Computed values

crystal; symmetry; functional; remark; result
InAlBAs3; Cm; DFT (PBEsol); doubtful: the gap is so narrow that the bands may be inverted; hole mass (harmonic mean over directions) 0.122 m_e
Cd8S2Te5Se; P1; r2SCAN meta-GGA; -; "hole mass (harmonic mean over directions) 0.295 m_e; highest zone-centre vibration of the computed cell 260.0 cm⁻¹; energy of mixing from Cd4SSe3 and Cd4STe3 in the Pmn21 structure 3.127 meV/atom"
GaAlBP3; C2221; TASK; -; hole mass (harmonic mean over directions) 0.318 m_e
ordered Sr0.25Ca0.75S; R-3m; r2SCAN meta-GGA; -; hole mass (harmonic mean over directions) 0.536 m_e
Cs2TiI2Br4; I4/mmm; r2SCAN+D3(BJ)-ATM; -; "hole mass (harmonic mean over directions) 1.003 m_e; highest zone-centre vibration of the computed cell 254.3 cm⁻¹"
MgGeZn2S4; Pmm2; TASK; -; hole mass (harmonic mean over directions) 0.853 m_e
Mo3S4SeTe; Cm; rev-vdW-DF2; -; hole mass (harmonic mean over directions) 0.964 m_e
Li3NbV2Co3Al3; Imm2; DFT (PBEsol); doubtful: the gap is so narrow that the bands may be inverted; hole mass (harmonic mean over directions) 0.378 m_e
LuIrF6; R-3; BLYP; doubtful; hole mass (harmonic mean over directions) 4.259 m_e
AgAuGa2Se4; I-4; HSE06 hybrid DFT; -; hole mass (harmonic mean over directions) 0.207 m_e
Ti2SnO6; P-31m; DFT (PBEsol); -; "hole mass (harmonic mean over directions) 1.301 m_e; shear modulus (Hill average) 111.1 GPa; Young's modulus (Hill average) 283.3 GPa; elastic constant C11 381.4 GPa; elastic constant C12 149.0 GPa"
ordered YCuSnSe2.5S0.5; P1; BEEF-vdW; doubtful: this method may have relaxed the cell to another structure than the given one; hole mass (harmonic mean over directions) 1.398 m_e